Relaxed structures from a DFT study of CCCH(O)O adsorbed on Ir(100)

They can include metastable forms and reference structures, such as a clean host or a free molecule. Learned potentials proposed many of the starting structures, and made any amorphous part.

A slab (C3HIr80O2), relaxed in rev-vdW-DF2 with the first 48 atoms held:
86
Lattice="10.9144 0 0 0 10.9144 0 0 0 25" pbc="T T F"
Ir 0 0 6
Ir 2.729 0 6
Ir 5.457 0 6
Ir 8.186 0 6
Ir 0 2.729 6
Ir 2.729 2.729 6
Ir 5.457 2.729 6
Ir 8.186 2.729 6
Ir 0 5.457 6
Ir 2.729 5.457 6
Ir 5.457 5.457 6
Ir 8.186 5.457 6
Ir 0 8.186 6
Ir 2.729 8.186 6
Ir 5.457 8.186 6
Ir 8.186 8.186 6
Ir 1.364 1.364 7.929
Ir 4.093 1.364 7.929
Ir 6.822 1.364 7.929
Ir 9.55 1.364 7.929
Ir 1.364 4.093 7.929
Ir 4.093 4.093 7.929
Ir 6.822 4.093 7.929
Ir 9.55 4.093 7.929
Ir 1.364 6.822 7.929
Ir 4.093 6.822 7.929
Ir 6.822 6.822 7.929
Ir 9.55 6.822 7.929
Ir 1.364 9.55 7.929
Ir 4.093 9.55 7.929
Ir 6.822 9.55 7.929
Ir 9.55 9.55 7.929
Ir 0 0 9.859
Ir 2.729 0 9.859
Ir 5.457 0 9.859
Ir 8.186 0 9.859
Ir 0 2.729 9.859
Ir 2.729 2.729 9.859
Ir 5.457 2.729 9.859
Ir 8.186 2.729 9.859
Ir 0 5.457 9.859
Ir 2.729 5.457 9.859
Ir 5.457 5.457 9.859
Ir 8.186 5.457 9.859
Ir 0 8.186 9.859
Ir 2.729 8.186 9.859
Ir 5.457 8.186 9.859
Ir 8.186 8.186 9.859
Ir 1.353 1.349 11.822
Ir 6.833 1.349 11.823
Ir 9.55 1.349 11.822
Ir 4.093 1.373 11.795
Ir 1.371 4.089 11.798
Ir 4.093 4.098 11.815
Ir 6.815 4.089 11.798
Ir 9.55 4.088 11.806
Ir 1.351 6.819 11.832
Ir 4.093 6.804 11.808
Ir 6.835 6.819 11.832
Ir 9.55 6.834 11.818
Ir 1.374 9.561 11.811
Ir 4.093 9.551 11.799
Ir 6.811 9.561 11.811
Ir 9.55 9.56 11.83
Ir 2.751 0.01 13.63
Ir 5.435 0.01 13.63
Ir 0.012 2.74 13.634
Ir 2.733 2.728 13.632
Ir 5.453 2.728 13.632
Ir 8.174 2.74 13.634
Ir 2.732 5.442 13.641
Ir 5.454 5.442 13.641
Ir 2.756 8.186 13.614
Ir 5.43 8.186 13.614
Ir 0.017 0.094 13.712
Ir 8.169 0.094 13.712
Ir 0.134 8.146 13.744
Ir 8.052 8.146 13.744
Ir 0.02 5.41 13.758
Ir 8.166 5.411 13.758
C 9.551 6.252 14.918
C 9.55 7.648 15.073
O 8.346 9.593 15.31
O 10.754 9.594 15.31
C 9.55 8.991 15.802
H 9.55 9.032 16.904

A slab (C3HIr80O2), relaxed in rev-vdW-DF2 with the first 48 atoms held:
86
Lattice="10.9144 0 0 0 10.9144 0 0 0 25" pbc="T T F"
Ir 0 0 6
Ir 2.729 0 6
Ir 5.457 0 6
Ir 8.186 0 6
Ir 0 2.729 6
Ir 2.729 2.729 6
Ir 5.457 2.729 6
Ir 8.186 2.729 6
Ir 0 5.457 6
Ir 2.729 5.457 6
Ir 5.457 5.457 6
Ir 8.186 5.457 6
Ir 0 8.186 6
Ir 2.729 8.186 6
Ir 5.457 8.186 6
Ir 8.186 8.186 6
Ir 1.364 1.364 7.929
Ir 4.093 1.364 7.929
Ir 6.822 1.364 7.929
Ir 9.55 1.364 7.929
Ir 1.364 4.093 7.929
Ir 4.093 4.093 7.929
Ir 6.822 4.093 7.929
Ir 9.55 4.093 7.929
Ir 1.364 6.822 7.929
Ir 4.093 6.822 7.929
Ir 6.822 6.822 7.929
Ir 9.55 6.822 7.929
Ir 1.364 9.55 7.929
Ir 4.093 9.55 7.929
Ir 6.822 9.55 7.929
Ir 9.55 9.55 7.929
Ir 0 0 9.859
Ir 2.729 0 9.859
Ir 5.457 0 9.859
Ir 8.186 0 9.859
Ir 0 2.729 9.859
Ir 2.729 2.729 9.859
Ir 5.457 2.729 9.859
Ir 8.186 2.729 9.859
Ir 0 5.457 9.859
Ir 2.729 5.457 9.859
Ir 5.457 5.457 9.859
Ir 8.186 5.457 9.859
Ir 0 8.186 9.859
Ir 2.729 8.186 9.859
Ir 5.457 8.186 9.859
Ir 8.186 8.186 9.859
Ir 1.358 1.364 11.819
Ir 4.105 1.373 11.799
Ir 1.36 4.104 11.818
Ir 4.089 4.096 11.815
Ir 6.821 4.076 11.813
Ir 9.551 4.087 11.819
Ir 1.353 6.823 11.832
Ir 4.083 6.806 11.807
Ir 6.801 6.782 11.78
Ir 9.556 6.826 11.788
Ir 1.378 9.559 11.814
Ir 4.1 9.553 11.802
Ir 6.822 9.574 11.811
Ir 9.556 9.561 11.813
Ir 6.852 1.347 11.857
Ir 9.547 1.34 11.86
Ir 2.764 0.018 13.623
Ir 0.013 2.75 13.643
Ir 2.735 2.734 13.636
Ir 5.455 2.728 13.638
Ir 5.451 5.448 13.637
Ir 2.731 5.452 13.646
Ir 2.763 8.191 13.617
Ir 5.448 8.178 13.608
Ir 8.07 8.156 13.602
Ir 5.442 10.913 13.642
Ir 0.052 0.101 13.709
Ir 8.179 2.746 13.657
Ir 8.181 5.451 13.734
Ir 10.899 5.474 13.759
Ir 0.116 8.179 13.759
Ir 8.19 10.874 13.763
C 9.509 6.541 14.849
C 9.395 7.931 15.085
O 0.026 9.648 15.276
O 8.693 10.221 15.677
C 9.623 9.268 15.879
H 9.797 9.124 16.959

A slab (C3HIr80O2), relaxed in rev-vdW-DF2 with the first 48 atoms held:
86
Lattice="10.9144 0 0 0 10.9144 0 0 0 25" pbc="T T F"
Ir 0 0 6
Ir 2.729 0 6
Ir 5.457 0 6
Ir 8.186 0 6
Ir 0 2.729 6
Ir 2.729 2.729 6
Ir 5.457 2.729 6
Ir 8.186 2.729 6
Ir 0 5.457 6
Ir 2.729 5.457 6
Ir 5.457 5.457 6
Ir 8.186 5.457 6
Ir 0 8.186 6
Ir 2.729 8.186 6
Ir 5.457 8.186 6
Ir 8.186 8.186 6
Ir 1.364 1.364 7.929
Ir 4.093 1.364 7.929
Ir 6.822 1.364 7.929
Ir 9.55 1.364 7.929
Ir 1.364 4.093 7.929
Ir 4.093 4.093 7.929
Ir 6.822 4.093 7.929
Ir 9.55 4.093 7.929
Ir 1.364 6.822 7.929
Ir 4.093 6.822 7.929
Ir 6.822 6.822 7.929
Ir 9.55 6.822 7.929
Ir 1.364 9.55 7.929
Ir 4.093 9.55 7.929
Ir 6.822 9.55 7.929
Ir 9.55 9.55 7.929
Ir 0 0 9.859
Ir 2.729 0 9.859
Ir 5.457 0 9.859
Ir 8.186 0 9.859
Ir 0 2.729 9.859
Ir 2.729 2.729 9.859
Ir 5.457 2.729 9.859
Ir 8.186 2.729 9.859
Ir 0 5.457 9.859
Ir 2.729 5.457 9.859
Ir 5.457 5.457 9.859
Ir 8.186 5.457 9.859
Ir 0 8.186 9.859
Ir 2.729 8.186 9.859
Ir 5.457 8.186 9.859
Ir 8.186 8.186 9.859
Ir 1.344 1.336 11.786
Ir 6.842 1.336 11.786
Ir 4.093 1.353 11.76
Ir 9.55 1.353 11.807
Ir 1.369 4.11 11.817
Ir 4.093 4.11 11.797
Ir 6.817 4.11 11.817
Ir 9.55 4.09 11.807
Ir 1.385 6.814 11.848
Ir 6.801 6.814 11.848
Ir 9.55 6.829 11.803
Ir 1.37 9.549 11.831
Ir 4.093 9.538 11.822
Ir 6.816 9.549 11.831
Ir 9.55 9.55 11.813
Ir 4.093 6.787 11.899
Ir 8.194 0.001 13.64
Ir 10.906 0.001 13.64
Ir 2.672 2.718 13.636
Ir 5.514 2.719 13.636
Ir 8.189 2.723 13.617
Ir 10.911 2.723 13.617
Ir 8.214 5.457 13.634
Ir 10.886 5.457 13.634
Ir 8.193 8.188 13.642
Ir 10.907 8.188 13.642
Ir 2.738 0.021 13.714
Ir 5.447 0.021 13.715
Ir 2.722 8.215 13.658
Ir 5.463 8.215 13.659
Ir 2.677 5.439 13.752
Ir 5.509 5.439 13.752
C 4.093 1.378 14.783
C 4.093 2.749 15.128
O 2.954 4.857 15.651
O 5.232 4.857 15.651
C 4.093 4.116 15.96
H 4.093 3.908 17.046

A slab (C3HIr80O2), relaxed in rev-vdW-DF2 with the first 48 atoms held:
86
Lattice="10.9144 0 0 0 10.9144 0 0 0 25" pbc="T T F"
Ir 0 0 6
Ir 2.729 0 6
Ir 5.457 0 6
Ir 8.186 0 6
Ir 0 2.729 6
Ir 2.729 2.729 6
Ir 5.457 2.729 6
Ir 8.186 2.729 6
Ir 0 5.457 6
Ir 2.729 5.457 6
Ir 5.457 5.457 6
Ir 8.186 5.457 6
Ir 0 8.186 6
Ir 2.729 8.186 6
Ir 5.457 8.186 6
Ir 8.186 8.186 6
Ir 1.364 1.364 7.929
Ir 4.093 1.364 7.929
Ir 6.822 1.364 7.929
Ir 9.55 1.364 7.929
Ir 1.364 4.093 7.929
Ir 4.093 4.093 7.929
Ir 6.822 4.093 7.929
Ir 9.55 4.093 7.929
Ir 1.364 6.822 7.929
Ir 4.093 6.822 7.929
Ir 6.822 6.822 7.929
Ir 9.55 6.822 7.929
Ir 1.364 9.55 7.929
Ir 4.093 9.55 7.929
Ir 6.822 9.55 7.929
Ir 9.55 9.55 7.929
Ir 0 0 9.859
Ir 2.729 0 9.859
Ir 5.457 0 9.859
Ir 8.186 0 9.859
Ir 0 2.729 9.859
Ir 2.729 2.729 9.859
Ir 5.457 2.729 9.859
Ir 8.186 2.729 9.859
Ir 0 5.457 9.859
Ir 2.729 5.457 9.859
Ir 5.457 5.457 9.859
Ir 8.186 5.457 9.859
Ir 0 8.186 9.859
Ir 2.729 8.186 9.859
Ir 5.457 8.186 9.859
Ir 8.186 8.186 9.859
Ir 1.347 1.361 11.832
Ir 4.081 1.367 11.807
Ir 6.817 1.36 11.803
Ir 9.553 1.367 11.825
Ir 4.076 4.085 11.798
Ir 6.824 4.105 11.81
Ir 1.364 6.796 11.805
Ir 4.093 6.818 11.799
Ir 6.817 6.824 11.827
Ir 9.546 6.819 11.817
Ir 6.826 9.538 11.823
Ir 1.385 9.572 11.775
Ir 4.1 9.56 11.8
Ir 9.536 9.557 11.822
Ir 1.33 4.106 11.854
Ir 9.553 4.12 11.855
Ir 2.743 0.001 13.635
Ir 5.443 0.007 13.63
Ir 8.132 0.041 13.642
Ir 2.729 2.73 13.637
Ir 5.445 2.727 13.631
Ir 8.163 2.721 13.628
Ir 5.421 5.443 13.621
Ir 2.746 5.457 13.641
Ir 0.122 8.175 13.618
Ir 2.747 8.187 13.606
Ir 5.434 8.187 13.625
Ir 10.909 2.713 13.663
Ir 8.134 5.356 13.705
Ir 0.004 0.051 13.809
Ir 10.913 5.487 13.755
Ir 8.102 8.255 13.825
C 10.275 9.614 15.006
C 9.68 8.38 15.162
O 8.155 6.696 15.265
O 10.404 6.079 15.691
C 9.484 7.032 15.91
H 9.282 7.137 16.99

A slab (C3HIr80O2), relaxed in rev-vdW-DF2 with the first 48 atoms held:
86
Lattice="10.9144 0 0 0 10.9144 0 0 0 25" pbc="T T F"
Ir 0 0 6
Ir 2.729 0 6
Ir 5.457 0 6
Ir 8.186 0 6
Ir 0 2.729 6
Ir 2.729 2.729 6
Ir 5.457 2.729 6
Ir 8.186 2.729 6
Ir 0 5.457 6
Ir 2.729 5.457 6
Ir 5.457 5.457 6
Ir 8.186 5.457 6
Ir 0 8.186 6
Ir 2.729 8.186 6
Ir 5.457 8.186 6
Ir 8.186 8.186 6
Ir 1.364 1.364 7.929
Ir 4.093 1.364 7.929
Ir 6.822 1.364 7.929
Ir 9.55 1.364 7.929
Ir 1.364 4.093 7.929
Ir 4.093 4.093 7.929
Ir 6.822 4.093 7.929
Ir 9.55 4.093 7.929
Ir 1.364 6.822 7.929
Ir 4.093 6.822 7.929
Ir 6.822 6.822 7.929
Ir 9.55 6.822 7.929
Ir 1.364 9.55 7.929
Ir 4.093 9.55 7.929
Ir 6.822 9.55 7.929
Ir 9.55 9.55 7.929
Ir 0 0 9.859
Ir 2.729 0 9.859
Ir 5.457 0 9.859
Ir 8.186 0 9.859
Ir 0 2.729 9.859
Ir 2.729 2.729 9.859
Ir 5.457 2.729 9.859
Ir 8.186 2.729 9.859
Ir 0 5.457 9.859
Ir 2.729 5.457 9.859
Ir 5.457 5.457 9.859
Ir 8.186 5.457 9.859
Ir 0 8.186 9.859
Ir 2.729 8.186 9.859
Ir 5.457 8.186 9.859
Ir 8.186 8.186 9.859
Ir 1.366 1.356 11.802
Ir 4.116 1.36 11.848
Ir 9.531 1.384 11.841
Ir 1.354 4.094 11.803
Ir 4.083 4.061 11.798
Ir 6.815 4.087 11.807
Ir 9.535 4.087 11.83
Ir 1.367 6.832 11.804
Ir 4.075 6.835 11.782
Ir 6.829 6.84 11.789
Ir 9.573 6.842 11.785
Ir 1.381 9.552 11.81
Ir 6.821 9.563 11.826
Ir 9.556 9.562 11.809
Ir 6.82 1.403 11.897
Ir 4.115 9.532 11.851
Ir 0.011 0 13.637
Ir 0.026 2.731 13.634
Ir 2.697 2.724 13.632
Ir 5.361 5.43 13.625
Ir 2.71 5.453 13.613
Ir 10.913 5.468 13.623
Ir 0.018 8.193 13.629
Ir 2.724 8.176 13.645
Ir 8.242 8.213 13.637
Ir 2.725 10.91 13.643
Ir 8.204 10.901 13.648
Ir 5.399 2.741 13.741
Ir 8.237 5.511 13.665
Ir 5.462 10.879 13.67
Ir 8.232 2.75 13.758
Ir 5.499 8.161 13.802
C 6.335 6.741 14.942
C 6.838 5.452 15.149
O 5.659 3.349 15.642
O 7.94 3.319 15.648
C 6.806 4.071 15.96
H 6.807 4.265 17.048
